First-principles data

LAK on r2SCAN geometries run on a-InGaZnO4, O atom (of those within 4 Å) whose 1s level changes most at an O vacancy (charge +2) (remark: such values missed their lab check; a learned potential made the glass; some sites include a lasting rearrangement of the glass) finished: average absolute ¹⁷O quadrupole coupling constant C_Q for 71 sites = 3.49 MHz, ¹⁷O NMR quadrupolar coupling magnitude abs(C_Q), lowest of 71 sites = 0.96 MHz, greatest magnitude of C_Q = e²qQ/h for ¹⁷O among 71 sites = 6.54 MHz, spread (1 s.d.) in the absolute value of the nuclear quadrupole coupling constant C_Q of ¹⁷O among 71 sites = 1.34 MHz, mean magnitude of the ¹⁷O quadrupolar coupling constant C_Q over the 5 sites coordinated by 2 In and 1 Ga = 4.44 MHz